{"formula": "AgPdMg2GeSb", "sg": "#25", "case": "substrate: InAs(001)", "xc": "r²SCAN+rVV10", "strain at the best simple match to InAs(001) [%]": 2.2, "smallest cell that fits InAs(001) within 2% [Å²]": 55}